formula  space group  case  theory  calculated band gap [eV]  measured
MoReS2Te2  Cm  +2.4% shear strain between [001] and [010]  HSE06+D3(BJ)  0.00  -
LiCuAlGaSe4  C2  -  hybrid DFT (HSE06)  1.99  -
orthorhombic CdFe₂O₄  Imma, no. 74  -  DFT (PBEsol)  0.00  CdFe2O4 (Fd-3m): band gap = 2.3 eV (n-type electrode)
rhombohedral Fe₃C  R-3c, no. 167  uud spin arrangement  PBEsol+SOC  0.00  Fe3C (Pnma): band gap = 0 eV (a metal, no gap)
rhombohedral Ag₈In₃Sn  R3m, no. 160  -  HSE03  0.00  -
Rb3CrTe4  I-43m  -0.5% biaxial strain in the (001) plane  HSE12s  0.00  -
monoclinic MgCuInTe₃  Cm, no. 8  -  hybrid DFT (HSE06)  1.39  -
Ta5Ru  Cmmm  +3% shear strain between [010] and [100]  HISS+SOC  0.00  -
rhombohedral NiAuSn₆  R-3, no. 148  -  hybrid DFT (HSE06)  0.00  -
PtZr3S6Se2  R-3m  +0.8% uniaxial strain along [0001]  hybrid DFT (HSE06)  1.07  -
CaC2  I4/mmm  +4.5% biaxial strain in the (001) plane  DFT (PBEsol)  1.47  -
trigonal CoNiV₂Sb₄  P-3m1, no. 164  +0.75% isotropic strain within the (0001) plane  PBEsol+DMFT  0.00  -
rhombohedral Sb₄Te₃  R-3m, no. 166  uniaxial strain ε = -4.5% along [11-20]  N12  0.00  -
ZrNH  F-43m  -  hybrid DFT (HSE06)  2.74  -
Ca2In  P-62m  -  hybrid DFT (HSE06)  0.00  -
tetragonal Ca₂Ti₂As₂OCl₂  I4/mmm, no. 139  -  HSEsol  0.00  -
tetragonal SrPbMo₂O₈  I-4, no. 82  uniaxial strain ε = -1.6% along [001]  hybrid DFT (HSE06)  4.33  -
triclinic Ag₂CuPO₄  P1, no. 1  uniaxial strain ε = -1.6% along [001]  DFT (r2SCAN)  0.59  -
trigonal ordered Cs₀.₅K₀.₅ZnBi  P-3m1, no. 164  -  PBEsol+D3  0.00  -
ScMnNi4  F-43m  -  AM05  0.00  -
LiTlTiF6  P312  +3% biaxial strain in the (0001) plane  hybrid DFT (HSE06)  5.14  -
triclinic C₆H₈O₄  P1, no. 1  P = 2 GPa  HSE06+D3  4.50  -
monoclinic HfTaTeSSe₂  Pm, no. 6  (001) plane strained biaxially by +2.4%, remaining dimensions unchanged  rVV10  0.00  -
monoclinic C₄H₈N₂O₄  C2/m, no. 12  -  optPBE-vdW  2.77  -